First-principles data

Q: What does r2SCAN give for YScNiRu (F-43m)?
A: The absorption cross section per particle volume (C_abs/V) for a small sphere immersed in water, 400 to 700 nm is 18 μm²/μm³ and the absorption cross section per particle volume (C_abs/V) for a small sphere immersed in water, 700 to 1350 nm is 5.9 μm²/μm³.

Q: What does r²SCAN+rVV10 give for RbLi₂SbS₄ (I-42m)?
A: The formation energy from the elements is -1.0 eV atom⁻¹.

Task: estimate the r2SCAN result for Ca3RhN3 (P63/m).
Answer: optical dielectric constant (real part, 633 nm) 8.3 and absorptive part ε_2 of the complex permittivity for 633 nm light 1.4

Task: estimate the r2SCAN result for La₂Ag₂Zn₁₅ (R-3m).
Answer: bulk resistivity times mean free path along the axis where the product is largest 20.9 ×10⁻¹⁶ Ω m²

Q: What does r²SCAN+U give for K₂CaPu₃O₁₂ (P-1)?
A: The V_zz(K) is -2.50 ×10²¹ V/m², the η_Q(K) is 0.90, the K NQCC (absolute value) is 3.65 MHz, the highest zero-field quadrupole resonance frequency of the K nuclei is 2.06 MHz, the V_zz(Ca) is -0.86 ×10²¹ V/m² and the η_Q(Ca) is 0.48.

Task: estimate the r2SCAN result for SrCrTeO6 (P-31c).
Answer: 2p-projected electron count per O site in the occupied bands 5.0 and barycentre of the filled part of the O 2p band referenced to the valence band edge E_v -3.09 eV

Task: estimate the HSE06 result for Y6CuS4 (Cmcm).
Answer: calculated band-gap energy 0.0 eV

Task: estimate the HSE06 result for Rb₃KTl₂H₆ (P-3m1).
Answer: calculated band-gap energy 2.4 eV

Task: estimate the r2SCAN result for La₃Pd₂Al₄ (C2/m).
Answer: 5d-projected electron count per La site in the occupied bands 2.2, lanthanum 5d band centre (filled states only, Fermi level at zero) -1.85 eV, 4f-projected electron count per La site in the occupied bands 0.1, lanthanum 4f band centre (filled states only, Fermi level at zero) -1.42 eV, 4d-projected electron count per Pd site in the occupied bands 9.3 and palladium 4d band centre (filled states only, Fermi level at zero) -3.62 eV

Q: What does r2SCAN give for Sr₂AuSn₆ (Amm2)?
A: The interband contribution to ε_2 at 0.5 eV is 44, the interband contribution to ε_2 at 0.75 eV is 44, the interband contribution to ε_2 at 1 eV is 35, the interband contribution to ε_2 at 1.25 eV is 26, the interband contribution to ε_2 at 1.5 eV is 22 and the interband contribution to ε_2 at 2 eV is 18.

Q: What does r2SCAN give for Sc₈Rh (I4/mmm)?
A: The shortest Sc–Rh bond length is 2.84 angstrom and the nearest-neighbour Sc–Sc distance is 3.06 angstrom.

Task: estimate the r2SCAN result for the 99Ru Mössbauer parameters of Ta₄RuRh₅ (P-1).
Answer: ruthenium isomer shift referenced to metallic ruthenium 0.01 mm/s, eQV_zz(Ru) 0.28 mm/s, V_zz(Ru) 3.61 ×10²¹ V/m² and η_Q(Ru) 0.88